First-principles data

SevenNet-0+D3(BJ) (machine-learned potential) run on Y3In3Ga2N8 in Pm, Y_{In}[0] center (site 1 of 3), supercell size: 32 atoms, reference: pure elements finished: ΔEf = -3.13 eV
DFT-HSE06 run on MoPt6Pd in P4/mmm, V_{Mo}[0] center, supercell size: 32 atoms, reference: pure elements (remark: doubtful: it includes the strain energy of another functional's geometry) finished: ΔEf = 1.82 eV
DFT-r2SCAN run on Zn7SeTe6 in R3m, Se_{Te}[0] center (site 5 of 6), supercell size: 42 atoms, reference: pure elements finished: ΔEf = -0.45 eV
DFT-HSE06 run on Sr2YAsO6 in R-3, neutral Li interstitial, 30-atom cell, from the pure elements (remark: doubtful: it includes the strain energy of another functional's geometry) finished: ΔEf = 2.44 eV
r2SCAN+SOC run on ZrNiAuAl in P-6m2, Au_{Al}[0] center, supercell size: 32 atoms, reference: pure elements (remark: doubtful: it includes the strain energy of another functional's geometry) finished: ΔEf = 1.12 eV
DFT-r2SCAN run on Sc4Sb2PS in P2/m, V_{Sb}[0] center (site 1 of 2), supercell size: 32 atoms, reference: pure elements finished: ΔEf = 2.68 eV
DFT-PBEsol run on MgZn3S2Te2 in P3m1, neutral Mg vacancy (next to 1 S and 3 Te), 48-atom cell, from the pure elements finished: ΔEf = 2.40 eV
DFT-HSE06 run on Pd5BiAs in P4/mmm, As_{Bi}[0] center, supercell size: 28 atoms, reference: pure elements (remark: doubtful: it includes the strain energy of another functional's geometry) finished: ΔEf = 0.56 eV
optB88-vdW run on Ca3MgPd8 in Cm, neutral C interstitial, 36-atom cell, from the pure elements (remark: doubtful: it includes the strain energy of another functional's geometry) finished: ΔEf = 2.04 eV
HSE06+D3(BJ) run on GaAlTeSe in P3m1, neutral Li interstitial, 48-atom cell, from the pure elements (remark: doubtful: it includes the strain energy of another functional's geometry) finished: ΔEf = -0.16 eV
SevenNet-l3i5 (machine-learned potential) run on LaTa3O9 in Pnma, V_{O}[0] center (site 4 of 6), supercell size: 52 atoms, reference: pure elements finished: ΔEf = 4.90 eV
SevenNet-l3i5 (machine-learned potential) run on LaY2InO in P4/mmm, B_{i}[0] center, supercell size: 30 atoms, reference: pure elements finished: ΔEf = 1.08 eV
r2SCAN+SOC run on Ta3Mo5 in P4/mmm, Ta_{Mo}[0] center (next to 8 Mo), 32-atom simulation cell, Ta-rich chemical potentials finished: ΔEf = -0.49 eV
vdW-DF3-opt2 run on BaSrGa4O8 in P-31m, Ba_{i}[0] center, supercell size: 42 atoms, reference: pure elements (remark: doubtful: it includes the strain energy of another functional's geometry) finished: ΔEf = 2.17 eV
DFT-PBEsol run on double perovskite Ba2MgUO6, H_{i}[0] center, supercell size: 40 atoms, reference: pure elements finished: ΔEf = 0.49 eV
DFT-r2SCAN run on Mg2HgZn5S8 in P3m1, V_{S}[0] center (site 2 of 8), supercell size: 64 atoms, reference: pure elements finished: ΔEf = 2.47 eV
TM run on HfTa2Nb3C6 in P3m1, V_{Ta}[0] center (site 2 of 2), supercell size: 48 atoms, reference: pure elements (remark: doubtful: it includes the strain energy of another functional's geometry) finished: ΔEf = 5.09 eV
SevenNet-0 (machine-learned potential) run on AgRhF5 in C2/c, V_{F}[0] center (site 3 of 3), supercell size: 28 atoms, reference: pure elements finished: ΔEf = 2.36 eV
DFT-PBEsol run on Ni4Ag3In3 in P-3m1, V_{Ni}[0] center (site 2 of 2), supercell size: 30 atoms, reference: pure elements finished: ΔEf = 0.08 eV
r2SCAN+SOC run on Ba2IrPt3Ge4 in P-4m2, V_{Pt}[0] center (4-fold site), supercell size: 30 atoms, reference: pure elements (remark: doubtful: it includes the strain energy of another functional's geometry) finished: ΔEf = 1.32 eV
DFT-PBEsol run on Pt3Ni in P-6m2, V_{Ni}[0] center, 36-atom simulation cell, Pt-rich chemical potentials finished: ΔEf = 1.12 eV
rev-vdW-DF2 run on Ba3Mg4Zn4 in I-42m, Mg_{Zn}[0] center, supercell size: 33 atoms, reference: pure elements (remark: doubtful: it includes the strain energy of another functional's geometry) finished: ΔEf = 0.36 eV
DFT-r2SCAN run on NiMoF6 in R-3, H_{i}[0] center, supercell size: 32 atoms, reference: pure elements finished: ΔEf = 0.57 eV
MACE-MPA-0 (machine-learned potential) run on YAu2Al3 in P6/mmm, neutral Al vacancy, 54-atom cell, from the pure elements finished: ΔEf = 0.34 eV